With HSE06, we obtain for Mn on Ga's site next to S on N's site in wurtzite GaN (P63mc) (charge +1, spin 2, about Cs symmetry, nucleus: Mn with 3 N at 1.90 to 1.97 Å and 1 S at 2.34 Å, part of the defect and with the most spin) (remark: not checked against measurements) a quadrupole coupling eQVzz/h of ⁵⁵Mn of -31.2 MHz and a field-gradient asymmetry η of 0.34.

With PBEsol on HSE06 geometries, we obtain for interstitial Mn in diamond-cubic Ge (at the measured lattice, charge +1, spin 2, about C3v symmetry, nucleus: Mn with 10 Ge at 2.46 to 2.89 Å, part of the defect and with the most spin) (remark: not checked against measurements) a quadrupole coupling eQVzz/h of ⁵⁵Mn of -33.6 MHz.

Calculations on Mn on La's site in hexagonal La2O3 (P-3m1) (charge 0, spin 2, about C1 symmetry, nucleus: Mn with 4 O at 1.89 to 1.93 Å, part of the defect and with the most spin) with r²SCAN on HSE06 geometries (remark: not checked against measurements) yield a quadrupole coupling eQVzz/h of ⁵⁵Mn of 77.0 MHz.

Calculations on Mn substituting for Ga in cubic GaAs (charge -1, spin 5/2, about Td symmetry, nucleus: Mn with 4 As at 2.51 Å, part of the defect and with the most spin) with r²SCAN on HSE06 geometries (remark: not checked against measurements) yield a quadrupole coupling eQVzz/h of ⁵⁵Mn of 0.00 MHz.